Calculated properties

Calculations on an O atom (bonded to 4 Zn at 1.88 to 2.34 Å) in amorphous Ga-Zn oxide (Ga:Zn = 1:5) (defect-free, quenched sample 2) with r²SCAN (remark: such values missed their lab check; a learned potential made the glass; the sign means little, as η is near 1) yield a nuclear quadrupole coupling constant C_Q of ¹⁷O of 3.09 MHz and an asymmetry parameter η of the electric field gradient tensor of 0.98.